Computed values

| Compound | Space group | Theory | net magnetization [μ_B/atom] |
|---|---|---|---|
| BeAs2O6 | C2/c | r²SCAN+rVV10 | 0.00 |